Calculated properties

As measured, CuAlO2 (R-3m) has a = 2.86, c = 16.95 Å (delafossite) and a density of 5.104 g/cm³ (rhombohedral, X-ray). delafossite CuAlO2 (R-3m) was studied in GGA-PBEsol, where its length of lattice vector a equals 2.851 Å, its cell length c equals 16.93 Å, its ρ_calc equals 5.124 g/cc, its average distance from each atom to its closest neighbor equals 1.869 Å, its shortest Al–X distance (X in the first shell) equals 1.908 Å and its d_max from Al to its first coordination shell equals 1.908 Å. In experiments on AlIr (CsCl type, Pm-3m) at ambient pressure, a = 2.983 Å. In experiments on AlIr (Pm-3m) at ambient pressure, the density is 13.709 g/cm³ (X-ray). Within GGA-PBEsol, B2 AlIr (Pm-3m) (pressurized to 8 GPa) is found to have a length of lattice vector a of 2.959 Å, a ρ_calc of 14.04 g/cc, an average distance from each atom to its closest neighbor of 2.563 Å, a shortest Al–X distance (X in the first shell) of 2.563 Å, a d_max from Al to its first coordination shell of 2.563 Å and a ΔV/V of -2.988 %.